| compound | symmetry | method | remark | result |
|---|---|---|---|---|
| half-Heusler LiMgSb | F-43m | HSE06 | - | assured electron DOS mass m<sub>de</sub> calculated with the HSE06 hybrid functional 0.65 m_e; minimum direct CB1–CB2 splitting near the CBM (HSE06, up to 5 eV) 0.95 eV; limited electron density-of-states effective mass (HSE06) 0.65 m_e |
| Ga<sub>2</sub>CaO<sub>4</sub> | Fd-3m | HSE06 | - | assured electron DOS mass m<sub>de</sub> calculated with the HSE06 hybrid functional 0.32 m_e; minimum direct CB1–CB2 splitting near the CBM (HSE06, up to 5 eV) 2.98 eV |
| Sr6HoSc(BO3)6 | R-3 | HSE06 | without spin-orbit coupling | assured electron DOS mass m<sub>de</sub> calculated with the HSE06 hybrid functional 0.90 m_e; minimum direct CB1–CB2 splitting near the CBM (HSE06, up to 5 eV) 0.03 eV |
| InGa<sub>3</sub>O<sub>8</sub>H<sub>4</sub> | Pm | HSE06 | - | assured electron DOS mass m<sub>de</sub> calculated with the HSE06 hybrid functional 0.31 m_e; minimum direct CB1–CB2 splitting near the CBM (HSE06, up to 5 eV) 2.28 eV |